Calculated properties

## the gas-phase dissociation GaH3(py) → GaH2(py) + H, py: pyridine
PBE0-D3(BJ)//ωB97X-D3(BJ) results
remark: not checked against measurements
energy required to break the bond at T = 0 K: 3.21 eV

## dissociation of RhOBr2 into RhBr2 and O in the gas phase
CCSD(T)//ωB97X-D3(BJ) results
remark: not checked against measurements; some of this molecule's thresholds have a large triples correction
energy required to break the bond at T = 0 K: 3.80 eV